Simulation summary

r2SCAN predicts that LaScSn [No. 129] has a V/N of 29.7 A^3/atom. r2SCAN+rVV10 shifted to the HSE06 gap gives C18H24F12N8NiP2 [No. 2] a refractive index at 589 nm in a direction 42° from the a axis of 1.54, an index of refraction at 31° to the b-axis for a wavelength of 589 nm of 1.69 and a refractive index at 15° from [001] at a wavelength of 589 nm of 1.72. r2SCAN+rVV10 predicts that Ce2H2ICl3 [No. 156] has an electron effective mass in the ab plane of 39 mₑ. r2SCAN+U+rVV10 gives bobjonesite (VO(SO4)·3H2O) a first-neighbor distance r(H–O) of 0.97 Å, a first-neighbor distance r(S–O) of 1.46 Å and a first-neighbor distance r(V–O) of 1.58 Å. r2SCAN gives ThZn4Ga3 [No. 123] a Fermi-level DOS projected onto Th 6d orbitals (per eV per Th atom) of 0.25, a Fermi-level DOS projected onto Th 5f orbitals (per eV per Th atom) of 0.27, a Fermi-level DOS projected onto Zn 3d orbitals (per eV per Zn atom) of 0.008, a Fermi-level DOS projected onto Ga 4s orbitals (per eV per Ga atom) of 0.027 and a Fermi-level DOS projected onto Ga 4p orbitals (per eV per Ga atom) of 0.19. r2SCAN gives Ba2CrN3 [Cmcm] a total magnetic moment per atom of 0.00 μB/atom. r2SCAN predicts that YPdPtAu [No. 47] has a color coordinate L* of 81, a CIE a* of -1, a CIELAB b* (+ yellow, − blue) of 0.00 and a CIELAB chroma of 1. r2SCAN gives Na10O3Cl4 [No. 139] an electron effective mass m* of 0.41 mₑ.